DFT results

Task: estimate the PBEsol result for a neutral Sr vacancy (V_Sr) (9-fold site) in STO (SrTiO3) in P6_3/mmc (30 atoms/cell).
Answer: average outward relaxation of the first-neighbor shell around the defect 0.022 Å and displacement d_max of the most displaced host atom 0.169 Å

Q: What does PBEsol give for a neutral Hf vacancy in HfZr in R-3m (32-atom cell)?
A: The average outward relaxation of the first-neighbor shell around the defect is 0.014 Å and the displacement d_max of the most displaced host atom is 0.033 Å.

Task: estimate the PBEsol result for a neutral Ga vacancy (V_Ga) (next to 2 As and 2 P) in In2Ga3P2As3 in Cm (30 atoms/cell).
Answer: average outward relaxation of the first-neighbor shell around the defect -0.261 Å and displacement d_max of the most displaced host atom 0.284 Å

Q: What does PBE give for a neutral Al vacancy (V_Al) (next to 8 Al and 4 Nb) in NbMoAl6 in P4/mmm (32 atoms/cell)?
A: The average outward relaxation of the first-neighbor shell around the defect is -0.046 Å and the displacement d_max of the most displaced host atom is 0.086 Å.